Crystal & Space group & Functional & Calculated E$_g$ [eV] \\
\hline
CsF$_5$OTiZn & Imma, No. 74 & hybrid DFT (HSE06) & 4.93 \\